{"compound": "scandium copper telluride (ScCuTe2)", "space_group": "P-42_1m", "method": "DFT (r2SCAN)", "theoretical density [g/cm³]": 5.998, "mean distance to the closest neighbouring atom [Å]": 2.732, "lattice constant a [Å]": 6.635, "c-axis lattice parameter [Å]": 4.575, "mean Te-site bond distance (CN = 5) [Å]": 2.830}
{"compound": "NbMnFeSn", "space_group": "F-43m", "method": "SCAN", "effective mass of electrons [mₑ]": 0.37}
{"compound": "C40 VSi2", "space_group": "P6422", "experimental value": "resistivity = 59.6 μΩ cm (CrSi2 type, single crystal, in the basal plane, 298 K), resistivity = 34.1 μΩ cm (CrSi2 type, single crystal, along c, 298 K)", "method": "DFT (r2SCAN)", "phonon-limited basal-plane resistivity at 300 K [μΩ cm]": 68.88, "phonon-limited resistivity along the c axis at 300 K [μΩ cm]": 33.00, "electron-phonon coupling constant λ": 0.404, "conduction-electron mean free path at 300 K [nm]": 4.315}
{"compound": "K2HfTeO6", "space_group": "Fm-3m", "system": "-1.2% strain applied along the [001] axis", "method": "hybrid DFT (HSE06)", "theoretical energy band gap [eV]": 4.42}
{"compound": "zirconium cadmium nitride (Zr2CdN)", "space_group": "Cmcm", "method": "DFT (r2SCAN)", "E_form [eV atom⁻¹]": -1.10}
{"compound": "Ca6PdSb2Au3", "space_group": "Immm", "method": "MACE-MPA-0 (machine-learned potential)", "shear modulus (VRH average) [GPa]": 19.99, "Young's modulus (Voigt–Reuss–Hill average) [GPa]": 51.70, "highest Gamma-point phonon wavenumber of the calculated cell [cm⁻¹]": 184.2, "mixing energy relative to Ca2PdAu and Ca2SbAu in the Fm-3m structure [meV per atom]": 7.675, "ν (Hill average)": 0.293, "longitudinal sound velocity vl (polycrystalline) [km s⁻¹]": 3.280}
{"compound": "vanadium rhodium antimonide (VRhSb)", "space_group": "F-43m", "system": "external pressure of 2.5 GPa", "method": "DFT (r2SCAN)", "net magnetic moment μ [Bohr magnetons per atom]": 0.33}
{"compound": "Cd2Cl3Br", "space_group": "Pmm2", "method": "r2SCAN+D3(BJ)", "V/N [Å3/atom]": 26.4}
{"compound": "V5Mo", "space_group": "C2/m", "method": "hybrid DFT (HSE06)", "remark": "doubtful: it relaxed to a cell whose proportions differ from the given one's by over 8%", "lowest zone-centre optic mode frequency (negative when imaginary) [cm⁻¹]": 184.9}
{"compound": "TeSe3O", "space_group": "P1", "system": "+2% (010) biaxial strain, out-of-plane dimension fixed", "method": "hybrid DFT (HSE06)", "theoretical energy band gap [eV]": 2.15}
{"compound": "yttrium gallium nitride (Y2Ga3N5)", "space_group": "Imm2", "method": "DFT (r2SCAN)", "lowest zone-centre optic mode frequency (negative when imaginary) [cm⁻¹]": 116.2}
{"compound": "gallium aluminum indium phosphide (Ga2AlInP4)", "space_group": "Amm2", "method": "hybrid DFT (HSE06)", "theoretical energy band gap [eV]": 1.87}
{"compound": "CsNbO3 (cesium metaniobate)", "space_group": "R3m", "method": "hybrid DFT (HSE06)", "lowest zone-centre optic mode frequency (negative when imaginary) [cm⁻¹]": 147.7}
{"compound": "GaAlB2P4", "space_group": "Pm", "method": "DFT (PBEsol)", "V/N [Å3/atom]": 15.7}
{"compound": "intermetallic LaRhNiGa2", "space_group": "I-4m2", "method": "hybrid DFT (HSE06)", "density of states N(E) averaged over approximately EF ± 0.2 eV [states/eV per atom]": 0.507, "shear modulus (VRH average) [GPa]": 46.71, "Young's modulus (Voigt–Reuss–Hill average) [GPa]": 121.7, "C11 [GPa]": 159.3, "C12 [GPa]": 87.65, "C13 [GPa]": 74.92}
{"compound": "SnSiO4", "space_group": "Cmmm", "system": "+3% (010) biaxial strain, out-of-plane dimension fixed", "method": "rigid-ion Morse (force field)", "total energy per atom referenced to zero strain [meV per atom]": 37.42, "average in-plane normal stress (+ tensile, − compressive) [GPa]": 18.38}